{"formula": "Heusler Ni2ZrGa", "sg": "Fm-3m", "case": "(331) surface, no spin", "xc": "r²SCAN", "surface formation energy [J/m2]": 1.9}
{"formula": "YAsTe", "sg": "Pnma", "xc": "r²SCAN", "volume [Å3/atom]": 25}
{"formula": "NdCrO3", "sg": "Pnma", "case": "(121) surface", "xc": "r²SCAN", "surface formation energy [J/m2]": 1.6}
{"formula": "LuHg₅", "sg": "Cmmm", "xc": "r²SCAN", "density ρ [g/cm^3]": 14.06, "decomposition energy ΔE_d (compound minus competing phases) [meV/atom]": 19, "cohesive energy (E_coh) [eV/atom]": 1.30, "D(E_F) [per eV per atom]": 0.38}
{"formula": "Sr₇W₄O₁₉", "sg": "C2/m", "xc": "r²SCAN", "magnetization M [Bohr magnetons per atom]": 0.0}
{"formula": "Zn2SeS", "sg": "P-4m2", "xc": "r²SCAN", "formation energy [eV/atom]": -0.9}
{"formula": "TaMo", "sg": "Cmmm", "xc": "r2SCAN+rVV10", "rigidity modulus [GPa]": 81, "Young's modulus [GPa]": 219}
{"formula": "Zr2PTe2", "sg": "R-3m", "xc": "r2SCAN+D4", "volume [Å3/atom]": 25}
{"formula": "Zr₃Pd₃Sb₄ (110)", "sg": "I-43d", "xc": "RPBE", "remark": "relaxed again to a volume 10% larger than its try's", "E_ad of C using RPBE [eV]": 2.55}
{"formula": "MgPtBi", "sg": "F-43m", "xc": "r²SCAN", "formation energy E_f of the most favorable swap defect between two different elements [eV]": 1.33}
{"formula": "BeSnSb2", "sg": "I-42d", "xc": "HSEsol", "formation energy [eV/atom]": 0.0}
{"formula": "KInBr₃", "sg": "P-3", "xc": "the study of doping limits (r2SCAN+rVV10, against HSE06's band edges)", "E_CBM − E_pin for n-type doping [eV]": 0.66}
{"formula": "β-quartz SiO₂", "case": "point defect V_Si[0]", "xc": "r²SCAN", "vacancy-induced change in total magnetic moment [Bohr magnetons]": 0.00}
{"formula": "KSr2Si4O10F", "sg": "P21/c", "xc": "an estimate of Ce³⁺'s light (r2SCAN+U ΔSCF and a learned potential's force constants)", "predicted Stokes shift ΔS of the Ce³⁺ activator [eV]": 0.23, "est. emission FWHM per band (Ce³⁺ doublet, 300 K) [meV]": 192}
{"formula": "Hg₂CdO₂(SO₄)", "sg": "P-1", "xc": "HSE06", "calculated E_g (direct) [eV]": 3.27, "bandgap calculated with spin–orbit coupling (SOC) [eV]": 3.09}
{"formula": "K2Pt(CN)4", "sg": "Pccn", "xc": "r²SCAN", "r2SCAN electronic dielectric constant": 2.94}
{"formula": "Sm₃Si₆N₁₁", "sg": "P4bm", "xc": "r²SCAN", "remark": "4f moments left out", "magnetization M [Bohr magnetons per atom]": 0.0}
{"formula": "Mg₂TiIr₃ (10-12)", "sg": "P-3m1", "xc": "r²SCAN", "remark": "on (10−12), next to Ir and Ti", "r2SCAN energy of CH₄ fragments coadsorbed on neighboring sites [eV]": -0.97}
{"formula": "Hf2TiSi2", "sg": "P4/mbm", "case": "(201) surface", "xc": "r²SCAN", "work function φ [eV]": 4.2}
{"formula": "CdSbI", "sg": "Cmcm", "xc": "rev-vdW-DF2", "density ρ [g/cm^3]": 5.14, "decomposition energy ΔE_d (compound minus competing phases) [meV/atom]": 43, "D(E_F) [per eV per atom]": 0.00}
{"formula": "CdGa2Se2S2", "sg": "C2", "case": "(110) surface", "xc": "r2SCAN+rVV10", "remark": "may be polar", "surface formation energy [J/m2]": 0.6}
{"formula": "Cs₂PtC₂", "sg": "P-3m1", "xc": "DD-RSH-CAM with spin-orbit coupling", "calculated difference between the lowest direct and fundamental band gaps (E_dir − E_g) in DD-RSH-CAM [eV]": 0.06}
{"formula": "VF₃", "sg": "R-3c", "xc": "r2SCAN+rVV10", "maximum local magnetic moment [Bohr magnetons]": 1.53, "spontaneous magnetization [T]": 0.49, "min(E_non-FM) − E_FM [meV per magnetic atom]": 5}
{"formula": "Ba4ZrN4", "sg": "P-1", "xc": "the study of doping limits (r2SCAN, against HSE06's band edges)", "E_CBM − E_pin for n-type doping [eV]": 0.17, "Fermi-level limit for hole doping, measured upward from the top of the valence band [eV]": 0.73, "lower of the two doping limits, each measured into the gap from its band edge [eV]": 0.17}
{"formula": "AsSe₂", "sg": "C2", "xc": "r2SCAN+rVV10", "volume [Å3/atom]": 27}
{"formula": "AgPb15Zr16O48", "sg": "R3", "xc": "r2SCANh", "magnetization M [Bohr magnetons per atom]": 0.0}
{"formula": "Ni₃SiB", "sg": "C2/m", "xc": "r²SCAN", "density ρ [g/cm^3]": 7.28, "decomposition energy ΔE_d (compound minus competing phases) [meV/atom]": 65, "cohesive energy (E_coh) [eV/atom]": 5.32, "D(E_F) [per eV per atom]": 0.28}
{"formula": "Mg₄NiO₄(OH)₂", "sg": "R-3m", "xc": "r2SCAN+U+rVV10", "remark": "the magnetic order is undecided", "magnetization M [Bohr magnetons per atom]": 0.2}
{"formula": "Rh₅B₄", "sg": "P6₃/mmc", "xc": "r²SCAN", "rigidity modulus [GPa]": 92, "Young's modulus [GPa]": 248}
{"formula": "V₃GeN (130)", "sg": "Cmcm", "xc": "r²SCAN", "work function φ [eV]": 4.2}
{"formula": "Li₂SrSe₂", "sg": "P-3m1", "xc": "the study of doping limits (r2SCAN+rVV10, against HSE06's band edges)", "E_CBM − E_pin for n-type doping [eV]": -0.06, "Fermi-level limit for hole doping, measured upward from the top of the valence band [eV]": 0.44, "lower of the two doping limits, each measured into the gap from its band edge [eV]": -0.06}
{"formula": "ZrTa₃Si₄", "sg": "Pm-3m", "case": "spin-restricted", "xc": "r²SCAN", "density ρ [g/cm^3]": 8.88, "cohesive energy (E_coh) [eV/atom]": 6.23, "D(E_F) [per eV per atom]": 0.536}